First-principles data

TaPt₂Ag intermetallic (space group I4/mmm) | PET-OMat-S (machine-learned potential) | ΔEf -0.40 eV per atom
HfO₈Si₂Sn (space group P2/m) | r²SCAN+rVV10 | hole eff. mass (directional harmonic avg.) 1.526 m_e
Fe₅Ni intermetallic (space group P4/mmm), ε_[001] = -1.5%, uniaxial | r2SCAN (remark: not the ground state; without LO-TO splitting) | highest-frequency Γ mode without LO–TO splitting 300 cm⁻¹
CaPRu₂Si (space group I4mm) | PBEsol | C33 178.8 GPa | C44 75.15 GPa | Drude plasma energy ħω_p averaged over directions 3.974 eV | Drude plasma frequency for light polarized in the basal plane 3.832 eV | ωp ∥ c 4.245 eV | directionally averaged resistivity–mean free path product 13.82 10⁻¹⁶ Ω m²